low-density amorphous InGaZnO4 (5.24 g/cm³), O atom (bonded to 1 In and 2 Ga; 3.43 Å from the defect) at interstitial H (charge -1; as H on metal; nearest metals In at 1.7 Å, Ga at 2.7 Å, Zn at 3.0 Å, Zn at 3.3 Å and Ga at 3.5 Å) / LAK on r2SCAN geometries (remark: such values missed their lab check; a learned potential made the glass; usually not the lowest form at this charge) / ¹⁷O C_Q: 5.35 MHz
amorphous 1:3:2 indium-gallium-zinc oxide, O atom (bonded to 1 In, 1 Ga and 2 Zn; 2.70 Å from the defect) at interstitial H (charge -1; as H on metal; nearest metals Zn at 1.9 Å, In at 1.9 Å, Ga at 2.6 Å, In at 2.8 Å and Zn at 2.8 Å) / DFT (r2SCAN) (remark: such values missed their lab check; a learned potential made the glass; usually not the lowest form at this charge; includes a lasting rearrangement of the glass) / ¹⁷O C_Q: 1.28 MHz / quadrupolar asymmetry parameter ηQ: 0.41
amorphous 4:1:1 indium-gallium-zinc oxide, O atom (bonded to 2 In and 1 Ga; 2.72 Å from the defect) at interstitial H (charge -1; as H on metal; nearest metals In at 1.8 Å, In at 1.9 Å, Zn at 3.1 Å, In at 3.3 Å and Ga at 3.3 Å) / LAK on r2SCAN geometries (remark: such values missed their lab check; a learned potential made the glass; usually not the lowest form at this charge) / ¹⁷O C_Q: 3.38 MHz
amorphous 1:1:2 indium-gallium-zinc oxide, O atom (bonded to 4 In; 3.84 Å from the defect) at interstitial H (charge +1; as a hydroxyl; nearest metals Ga at 2.4 Å, Zn at 2.6 Å, Zn at 2.8 Å, Ga at 2.8 Å and In at 3.0 Å) / DFT (r2SCAN) (remark: such values missed their lab check; a learned potential made the glass) / ¹⁷O C_Q: 4.37 MHz / quadrupolar asymmetry parameter ηQ: 0.39
amorphous 5:1:3 indium-gallium-zinc oxide, O atom (bonded to 3 In and 1 Zn at 1.93 to 2.28 Å) (the lower in coupling of 2 such), melt-quench model no. 1, without defects / r2SCAN with semicore states (remark: such values missed their lab check; a learned potential made the glass) / ¹⁷O C_Q: 1.28 MHz
amorphous 2:1:1 indium-gallium-zinc oxide, O atom (bonded to 2 In and 1 Ga; to 2 In, 1 Ga and 1 Zn without the defect; 2.84 Å from the defect) at an O vacancy holding one H (charge +1; as H on metal; the missing O was bonded to 2 In, 1 Ga and 1 Zn; nearest metals In at 2.1 Å, Zn at 2.2 Å, In at 2.2 Å, Ga at 2.5 Å and Zn at 3.0 Å) / DFT (r2SCAN) (remark: such values missed their lab check; a learned potential made the glass) / ¹⁷O C_Q: 4.84 MHz / quadrupolar asymmetry parameter ηQ: 0.34